Calculated properties

crystal & space group & case & method & remark & result \\
\hline
GeO2, doped with 10^16.3 cm⁻³ Al, grown at 1300 °C with anion share 1 and 10^0 bar of hydrogen, annealed at 1300 °C & - & - & VASP (PBEsol) & hydrogen from H2 or its compound with the anion, whichever gives it the lower chemical potential & acceptor ionisation energy 0.112 eV \\
tetragonal AcPtSn & I4_1md, tetragonal & - & r²SCAN+rVV10 & - & atomic volume 28 Å³ per atom \\
EuPdCu4 & P-6m2 & (10-11) surface & RPBE & - & RPBE adsorption energy of C 3.13 eV \\
cubic Zr2WTc (1 1 0) surface & Fm-3m, cubic & - & r²SCAN+rVV10 & - & E_vac − E_F 4.4 eV \\
NdCuSi & P63/mmc & (10-13) surface & r²SCAN & - & surface formation energy 1.4 J m-2 \\
orthorhombic Y2Bi4O9 & C222, orthorhombic & - & r²SCAN & - & ρ 7.81 g cm⁻³; energy relative to competing phases 57 meV/atom; cohesion energy 4.97 eV/atom \\
Hf2Pb & P4/nmm & - & r²SCAN+rVV10 & - & net magnetization 0.1 μ_B/atom \\
cubic K3TlI4 & Pm-3m, cubic & - & an optimally tuned hybrid with spin-orbit coupling & - & calculated energy band gap 3.6 eV \\
TlScF6 & R-3 & - & optB86b-vdW & - & atomic volume 15 Å³ per atom \\
tetragonal Cs3MgCl5 & I4/mcm, tetragonal & - & r²SCAN+rVV10 & - & ΔH_f -2.3 eV/atom \\
NaHf3Pd4Pt & P4/nmm & - & r²SCAN+rVV10 & - & net magnetization 0.0 μ_B/atom \\
orthorhombic La3Cu4Ge4 & Immm, orthorhombic & - & GGA-PBEsol & - & ΔH_f -0.6 eV/atom \\